Simulation summary

Sr2Ag2PSb in P-6m2 by GGA-PBEsol -> bulk elastic modulus 54 GPa
CsKCa2P2 in P4mm by PET-OMat-S (machine-learned potential) -> bulk elastic modulus 22 GPa
Sr2IrPt3Al4 in P-4m2 by r²SCAN -> bulk elastic modulus 111 GPa
In2Ga3Al2P7 in R3m by MACE-MPA-0 (machine-learned potential) -> bulk elastic modulus 79 GPa
Ca8Rh in Fm-3m by HISS -> bulk elastic modulus 18 GPa
AlCoF6 in R-3 by PET-OMat-S (machine-learned potential) -> bulk elastic modulus 34 GPa
HfZr2C2 in Immm by SevenNet-0 (machine-learned potential) -> bulk elastic modulus 161 GPa
Mn3Fe2Pd in P3m1, on the lattice of Mn3Fe2Ni by r²SCAN (remark: doubtful: a control may not isolate what it is meant to, or may not be quite as described) -> bulk elastic modulus 172 GPa